First-principles data

Q: What does r2SCAN ΔSCF on r2SCAN+rVV10 geometries give for a C atom (in C6H19N2Si, which has no bond to the surface; bonded to 3 H and N; C-N 1.46 Å) of reacted SiMe2(NMe2)2 (turned into C6H19N2Si (with H from the slab, with no bond to the surface)) on (111) surface of TiN with a full oxygen overlayer where the next nitrogen layer would lie and hydrogen on every third oxygen atom (adsorbate coverage of 1.08 per nm²) (remark: not checked against measurements; an idealized termination; other products may be lower)?
A: The initial-state part of the C 1s shift (relative to C bonded to 3 H and N in gaseous SiMe2(NMe2)2, after adding the adsorbate-free surface's work function) is 1.15 eV.